## Im-3m Cr(100) on Cmce KO(010)
r2SCAN+rVV10 results
remark: this method failed a lab check: work of separation
ideal work of separation: 0.54 J/m2

## TiGe₂/AlP(001)
r²SCAN results
interfacial energy per unit area (γ_int): 1.13 J/m2

## cubic NiAl(110)/rhombohedral Ge₄As₂Te₇(0001) stack
r2SCAN+rVV10 results
shortest distance across the interface: 2.56 Å
interfacial dipole: 0.51 eV

## VSi₂/Si(110)
r²SCAN results
interfacial energy per unit area (γ_int): 1.62 J/m2

## GaP/Si(001) heterojunction with As replacing an interfacial Si atom, incorporated dose: 0.84x10^14 at/cm2
r²SCAN results
interfacial segregation energy (Si bulk reference): -0.14 eV

## V₃Ir/Ge(100)
r²SCAN results
interfacial energy per unit area (γ_int): 1.15 J/m2

## P4/nmm AcOBr(001) on P42/mnm FeGa3(001)
r2SCAN+rVV10 results
ideal work of separation: 0.30 J/m2
shortest distance across the interface: 3.37 Å
interfacial dipole: -0.17 eV

## WC on ZnO(10-10)
r2SCAN with HSE06 band edges results
remark: this method failed its lab check
barrier height ΦBn: -0.04 eV
barrier height ΦBp: 2.54 eV

## film of Re(0001) on rutile-type SnO₂(101)
r2SCAN+rVV10 results
remark: the interface didn't stay intact; this method failed a lab check: a work of adhesion's change between two substrates
ideal work of separation: 2.59 J/m2
min(W_sep, 2γ_metal): 2.59 J/m2
contact angle: 101 deg

## cubic GaSb(110)/trigonal TiS₂(0001) stack
r2SCAN+rVV10 results
ideal work of separation: 0.27 J/m2
shortest distance across the interface: 2.36 Å
interfacial dipole: -1.52 eV

## film of CuPd(110) on rutile-type SnO₂(110)
r2SCAN+rVV10 with HSE06 band edges results
barrier height ΦBn: 0.11 eV

## PtSi on Si(001), with segregated Mg
r²SCAN results
interfacial energy per unit area (γ_int): 0.58 J/m2

## amorphous Si₀.₉Lu₀.₁O₁.₉₅/GaN stack
dielectric-dependent PBE0 results
remark: a learned potential made the glass
theoretical band gap of the dielectric: 8.907 eV

## tetragonal AlInP₂(100) [zincblende (110)]/rhombohedral CaGa₂As₂(11-20) stack
r2SCAN+rVV10 results
ideal work of separation: 1.04 J/m2
shortest distance across the interface: 2.32 Å
interfacial dipole: 0.86 eV

## amorphous Ta0.7Ca0.3O1.25N0.53 on monolayer MoS2
r²SCAN results
remark: a learned potential made the glass; this method failed its lab check
gate dielectric density: 6.624 g cm⁻³
high-frequency dielectric constant of the insulator: 4.399

## cubic CoSi₂(110) contact on cubic K₂Se(111)
r2SCAN+rVV10 with HSE06 band edges results
remark: this method failed a lab check: a barrier's change between two metals on one substrate
barrier height ΦBn: 2.26 eV
barrier height ΦBp: 0.70 eV

## ZrSi₂/Si(100), with Ir segregated at the interface
r²SCAN results
interfacial energy per unit area (γ_int): 0.50 J/m2

## P63/mmc Ti3Al(0001) on Pmc21 ScAlN2(100) [wurtzite (11-20)]
r2SCAN+rVV10 results
remark: this method failed a lab check: work of separation
ideal work of separation: 3.30 J/m2

## MoSi2 on Si(111)
r²SCAN results
interfacial energy per unit area (γ_int): 1.71 J/m2

## Sn in place of Ga at the interface of Au(001) on GaAs(001), 1.56×10¹⁴ per cm²
r²SCAN results
remark: a lone dopant may differ; an idealized interface; this method failed its lab check on Si and Ge
electron Schottky barrier height: 0.48 eV
p-type Schottky barrier height: 0.48 eV

## crystalline NbZr/amorphous HfO₂, with 2 O/nm² at the interface
r2SCAN with HSE06 band edges results
remark: a learned potential made the glass; doubtful
barrier height ΦBp: 4.374 eV

## β-(Al₀.₁₂₅Ga₀.₈₇₅)₂O₃/β-Al₀.₂₅In₀.₂₅Ga₁.₅O₃ heterojunction, strained to β-Al₀.₂₅In₀.₂₅Ga₁.₅O₃ (001)
a dielectric-dependent hybrid + SOC results
remark: this method failed a lab check: barrier for holes
ΔEv (β-(Al0.125Ga0.875)2O3 relative to β-Al0.25In0.25Ga1.5O3): 0.030 eV

## monoclinic ZrSe₃(001)/cubic BAs(110) heterojunction
r2SCAN+rVV10 with HSE06 band edges results
ΔEv (ZrSe₃ relative to BAs): -0.44 eV
ΔEc (ZrSe₃ relative to BAs): -1.25 eV

## pyrite-type PdAs₂(111) contact on trigonal La₂O₂Se(0001)
r2SCAN+rVV10 with HSE06 band edges results
remark: this method failed a lab check: a barrier's change between two metals on one substrate
barrier height ΦBn: 1.75 eV
barrier height ΦBp: 1.51 eV